Calculated properties

Formula	Case	Theory	Remark	Isotropic ²⁷Al HFCC [MHz]	b(²⁷Al) = (A∥ − A_iso)/2 [MHz]
2H-AlN	Hf atom occupying an Al lattice site neighboring a Ga atom occupying an Al lattice site, charge 0, spin 1/2, about C1 symmetry, nucleus: Al with 4 N at 1.90 to 1.92 Å, 2.98 Å from the atom with the most spin	DD-PBE0 on HSE06 geometries	the isotropic part lacks core polarization	8.46	8.02
α-Al2O3	Be atom occupying an Al lattice site, charge 0, spin 1/2, about C1 symmetry, nucleus: Al with 6 O at 1.85 to 1.97 Å, 3.35 Å from the atom with the most spin	r2SCAN on HSE06 geometries	the isotropic part lacks core polarization	-5.59	0.44